DFT results

When gaseous CoCp(CO)2 (name: dicarbonyl(cyclopentadienyl)cobalt) is calculated with B2GP-PLYP-D3(BJ)//ωB97X-D3(BJ) (remark: the double hybrid and the other functionals disagree; an electronic state is unsure), the VIE is 8.43 eV.
When gaseous Ni(CO) (name: carbonylnickel) is calculated with CCSD(T)//ωB97X-D3(BJ) (remark: not checked against measurements; a large triples correction), the VIE is 8.03 eV.
When gaseous InF(NH2) (name: amidofluoroindium) is calculated with B2GP-PLYP-D3(BJ)//ωB97X-D3(BJ) (remark: not checked against measurements), the VIE is 8.80 eV, the adiabatic ionization potential is 7.77 eV, the vertical electron affinity EA_v is 2.01 eV, the AEA is 2.41 eV and the anion vertical detachment energy is 2.71 eV.
When gaseous iBu (name: isobutyl radical) is calculated with ωB97M-V//ωB97X-D3(BJ) (remark: not checked against measurements), the VIE is 8.17 eV, the adiabatic IE with rearrangement upon ionization is 6.35 eV and the anion vertical detachment energy is 0.47 eV.